DFT results

Crystal & Symmetry & Case & Theory & Remark & Average electron effective mass [m0] \\
\hline
PbTi$_2$SnO$_6$ & No. 38 & -1.5% uniaxial strain along [100] & PBEsol & doubtful & 1.12 \\
C4H2N4S4 & C2/c & at 6 GPa & r²SCAN+D3(BJ) & doubtful: two programs disagree under rVV10 & 2.24 \\
karrooite (MgTi$_2$O$_5$) & - & +1.6% biaxial strain in the (010) plane, other dimensions held & GFN1-xTB (tight binding) & doubtful & 2.38 \\
Sr$_3$In$_2$O$_6$ & No. 139 & -0.75% biaxial strain in the (001) plane & r2SCAN & - & 0.33 \\
C$_{13}$H$_{10}$N$_4$O$_5$ & No. 5 & at 0.5 GPa & HSE06+D3(BJ) & doubtful: the k-points may have missed a band edge, or a crossing of bands & 3.65 \\
MgMnTeO$_6$ & No. 149 & - & r2SCAN & not the ground state & 1.01 \\
CH$_4$N$_2$Te & No. 62 & - & r²SCAN+D3(BJ) & - & 1.10 \\
Na$_3$TeF & No. 221 & - & HSE06 & - & 0.25 \\
SnSeO & No. 144 & +1% biaxial strain in the (0001) plane, other dimensions held & LDA & - & 0.28 \\
Ba$_2$Y$_2$O$_4$IBr & No. 99 & - & r2SCAN & - & 0.63 \\
C5H5BrClN & Pca21 & at 0.5 GPa & LDA & - & 3.03 \\
GaAl$_5$SbAs$_5$ & No. 25 & +3% shear strain between [100] and [010] & PBEsol & - & 0.19 \\
Pb3STeSe & C2/m & under biaxial strain of +2.4% in the (100) plane, other dimensions fixed & PBEsol & - & 0.13 \\
C$_2$H$_6$Hg & No. 14 & - & rVV10 & - & 0.89 \\
CdSiP2 & I-42d & +1.5% biaxial strain in the (001) plane & HSE06 & - & 0.34 \\
Al5GaP5As & Pmm2 & - & r2SCAN & - & 0.32 \\
POF & No. 4 & +2.4% uniaxial strain along [001] & HSE06+D3 & - & 1.29 \\
W$_3$Se$_3$S$_2$Te & No. 8 & +2.25% shear strain between [100] and [010] & r²SCAN+D3(BJ) & - & 0.62 \\
Cs$_3$MoO$_3$Br$_3$ & No. 146 & - & HSE06 & doubtful & 3.43 \\
CH$_8$N$_4$O$_4$Te & No. 2 & -1% biaxial strain in the (100) plane & r²SCAN+D3(BJ) & - & 0.98 \\
C10H9BrClNO2 & P21 & at 2 GPa & r²SCAN+D3(BJ) & - & 3.10 \\
Sc$_2$BiSbSe$_6$ & No. 8 & - & LDA & - & 0.54 \\
Ba2YInAg2S2Se4 & C2/m & +1.5% uniaxial strain along [100], other dimensions held & r2SCAN & - & 0.25 \\
hexaiodobenzene (C$_6$I$_6$) & - & -2.25% biaxial strain in the (001) plane, other dimensions held & rVV10 & - & 0.57 \\